{"compound": "Ir (iridium)", "space_group": "Fm-3m", "system": "[111] tensile test at a constant confining pressure of 8 GPa, other stresses relaxed, stress and strain measured from the hydrostatically compressed state", "method": "r²SCAN", "remark": "past the first instability in r2SCAN", "shortest Ir-Ir distance (among the unstrained crystal's neighbours, at the highest stress) [Å]": 2.63, "longest Ir-Ir distance (among the unstrained crystal's neighbours, at the highest stress) [Å]": 3.00}